According to LAK, Hf5C2N3 (I4/mmm) (+2.4% uniaxial strain along [001]) has a density of electronic states g(E) within roughly 0.2 eV on either side of the Fermi level of 0.221 states/eV per atom.

According to DFT-PBEsol, silver chromium dioxide (C2/m) has a highest spin magnetic moment among all atomic sites of 2.642 Bohr magnetons.

At the HSE06@PBE level, ordered Ge0.25Si0.75O2 (Pmmm) (+0.8% (001) biaxial strain) shows a calculated energy gap of 5.76 eV.

At the PW91 level, FeN (Fm-3m) (on the lattice of VN) shows a density of electronic states g(E) within roughly 0.2 eV on either side of the Fermi level of 1.227 states/eV per atom, an average band velocity magnitude at E_F of 3.110 10⁵ m/s, a DOS spin polarization near E_F of -51.00 % and a highest spin magnetic moment among all atomic sites of 2.310 Bohr magnetons.

At the DFT-PBEsol level, caesium chromium tribromide (C2/m) shows an E_form of -1.23 eV per atom.

According to GFN1-xTB (tight binding), w-indium(III) nitride (-1.2% (11-20) biaxial strain) has an elastic strain energy of 2.018 meV/atom and a ⟨σ_∥⟩ (tension positive) of -1.571 GPa.

According to EAM (force field), hcp copper (P6_3/mmc) (uniaxially strained by +3% along [11-20], zero transverse strain) (remark: without LO-TO splitting) has a highest phonon wavenumber at q = 0 (without LO–TO splitting) of 244 cm-1.

At the DFT-PBE level, Cu4SiCO6 (C2) shows an average nearest-neighbor distance at the 4-coordinate Cu site of 2.304 angstrom.